Simulation summary

Within hybrid DFT (HSE06), InSbSe (P3m1) is found to have a computed smallest valence-to-conduction band separation at the same k-point of 0.36 eV. Within hybrid DFT (HSE06), Rb2Pd3S4 (Fddd) is found to have a computed smallest valence-to-conduction band separation at the same k-point of 2.48 eV, a density ρ of 4.48 g cm⁻³ and an E_hull (compound itself excluded from the hull) of -82 meV per atom. Within hybrid DFT (HSE06), K2PdI4 (P4/mmm) is found to have a computed smallest valence-to-conduction band separation at the same k-point of 1.92 eV. Within DFT (r2SCAN), NaTlS (R-3m) is found to have a computed smallest valence-to-conduction band separation at the same k-point of 2.07 eV. CsVOF4 (P21/c) was studied in hybrid DFT (HSE06), where its computed smallest valence-to-conduction band separation at the same k-point equals 5.43 eV. Within DFT (PBEsol), RaNH (I4mm) is found to have a computed smallest valence-to-conduction band separation at the same k-point of 1.35 eV and a computed SOC-corrected band gap of 0.64 eV. Within hybrid DFT (HSE06), LiBiOI2 (P4/nmm) is found to have a computed smallest valence-to-conduction band separation at the same k-point of 2.20 eV. Within hybrid DFT (HSE06), Tl3I2Br (Cmmm) is found to have a computed smallest valence-to-conduction band separation at the same k-point of 2.42 eV. ZnGeAsP (Pmc21) was studied in hybrid DFT (HSE06), where its computed smallest valence-to-conduction band separation at the same k-point equals 0.98 eV, its density ρ equals 4.72 g cm⁻³ and its E_hull (compound itself excluded from the hull) equals 15 meV per atom. Within hybrid DFT (HSE06), NaLaSnSe4 (Pmc21) is found to have a computed smallest valence-to-conduction band separation at the same k-point of 0.68 eV. Within hybrid DFT (HSE06), RbIBr2 (P21/m) is found to have a computed smallest valence-to-conduction band separation at the same k-point of 2.79 eV. Ba3TaCuAs4 (P21/m) was studied in hybrid DFT (HSE06), where its computed smallest valence-to-conduction band separation at the same k-point equals 1.36 eV, its density ρ equals 5.72 g cm⁻³ and its E_hull (compound itself excluded from the hull) equals 6 meV per atom.